DFT results

tetragonal ordered In0.5Ga0.25Al0.25Sb (P-4m2, no. 115), Si replacing Ga, sublattice concentration 1/4
functional: DFT-PBEsol
remark: doubtful
energy of substitution: 1.07 eV

Ti3Ge (Cmcm), (110) surface, 10.0 Å film
functional: DFT (LDA)
workfunction: 3.49 eV

Ba2TiMnSe6, (10-10) film, about 12 Å thick
functional: DFT-PBEsol
remark: not the ground state
workfunction: 4.08 eV

LaZnPO (P4/nmm), (101) surface, 10.9 Å film
functional: DFT-PBEsol
ionisation energy: 2.87 eV

trigonal Mo2CrRuN4 (P-3m1, no. 164)
functional: DFT-r2SCAN
unit-cell parameter a: 2.835 Å
c: 10.92 Å

MgYLuNi9 (R3m)
functional: DFT-r2SCAN
volume per atom: 13.4 Å3/atom

trigonal Hf2TaSe3Te3 (P3m1, no. 156), neutral vacant Te site (site 1 of 3), pure-element reservoirs, 36-atom supercell
functional: rVV10
E_form: 2.82 eV

trigonal ordered InP0.625As0.375 (P3m1, no. 156), neutral vacant As site (site 2 of 3), 48-atom host supercell
functional: DFT-HSE06
remark: doubtful
calculated largest eigenvalue gap in the neighborhood of the Fermi level: 0.293 eV
net magnetic moment of the simulation cell (spin only): 0.989 μ_B

triclinic Gd2Ge2O7 (gadolinium pyrogermanate) (P1, no. 1)
functional: DFT-r2SCAN
maximum spin magnetic moment on a single atom: 6.757 μ_B

triclinic Ba6PN2 (P-1, no. 2), neutral O in an interstitial position, 36-atom host supercell
functional: DFT-r2SCAN
electronic DOS in a window of about ±0.4 eV centered on the Fermi energy: 0.402 states/eV per atom

tetragonal Fr2NbSeBr5 (I4mm, no. 107), (100) slab, t_film = 11.3 Å
functional: DFT-r2SCAN
ionisation energy: 6.29 eV

rhombohedral Nb2CuAl3 (R-3m, no. 166), Pb replacing Al, sublattice concentration 1/12
functional: DFT-PBEsol
remark: doubtful
energy of substitution: 2.53 eV

Zn8S4Se3Te (P3m1), Br substituting for S (site 3 of 4), 1 in 12
functional: DFT-r2SCAN
unit-cell parameter a: 3.985 Å
c: 25.92 Å
mean dopant-site bond length (CN = 4): 2.708 Å
relative change in volume per atom: 2.175 %

LaYNiCu (Amm2), (010) surface, 11.3 Å film
functional: DFT-PBEsol
electronic DOS in a window of about ±0.2 eV centered on the Fermi energy: 0.857 states/eV per atom

Ta2N (P-31m), Ge substituting for Ta, 5.56% Ge
functional: DFT-r2SCAN
unit-cell parameter a: 5.296 Å
c: 4.937 Å
mean dopant-site bond length (CN = 3): 2.427 Å
relative change in volume per atom: 0.473 %

hexagonal MgCu3Ga2 (P6_3/mmc, no. 194), (10-10) slab, t_film = 3.6 Å
functional: DFT-HSE06
remark: doubtful: it includes the strain energy of another functional's geometry
surface formation energy: 1.22 J/m2